unsupported 8-cation-layer HfO₂ (100) slab cleaved from the tetragonal P42/nmc phase, indexed on a 3.6 × 3.6 × 5.2 Å cell, with 3 NH3 taken up on each face per 37 Å² cell / one-shot HSE06 on r2SCAN+rVV10 orbitals and geometries (remark: this method missed its lab check; some molecules are loosely bound and turn easily; sensitive to the arrangement of H; the k-mesh can miss a band edge) / ionisation potential from the bulk valence band maximum at the higher-vacuum-level face 6.17 eV / E_vac − E_VBM(bulk) on the side with the lower vacuum level 6.11 eV
unsupported (101) nanosheet comprising 8 cationic layers of orthorhombic Pca21-Hf₀.₅Zr₀.₅O₂, polar axis c, Hf and Zr in alternate planes, bare / HSE06 on r2SCAN+rVV10 geometries (remark: this method missed its lab check; the k-mesh can miss a band edge) / IP (bulk VBM, P⁺ surface) 6.23 eV / ionization energy (IE) from the bulk VBM at the face with negative polarization charge 8.49 eV
a free-standing (001) film of 8 cation layers cut from polar orthorhombic (Pca21) ZrO2, polar axis c, bare, faces named by its polarization as cut / one-shot HSE06 on r2SCAN+rVV10 orbitals and geometries (remark: not checked against measurements; the film left that phase as it relaxed, and what it became depends on the search; the k-mesh can miss a band edge) / ionization energy at the positive polar face 8.12 eV / VBM depth below the vacuum level of the negative polar face 8.16 eV / electron affinity of the positive polar surface 3.00 eV / electron affinity (EA) on the face with negative polarisation charge 3.04 eV / computed bandgap (counting any surface states) 5.13 eV